Calculated properties

gaseous Al(OH)3 by ωB97X-D3(BJ) -> permanent electric dipole moment (μ) 0.00 D